{"formula": "PdNiAu2Sn4", "sg": "P2/m, no. 10", "xc": "HSE06", "electronic density of states near the Fermi level (within about 0.4 eV) [states/eV per atom]": 0.305}
{"formula": "MgY3Ni8", "sg": "Cm, no. 8", "case": "neutral Ni vacancy (site 2 of 4), 36-atom host supercell", "xc": "PBEsol", "remark": "doubtful: it relaxed to a cell whose proportions differ from the given one's by over 8%", "electronic density of states near the Fermi level (within about 0.4 eV) [states/eV per atom]": 0.787}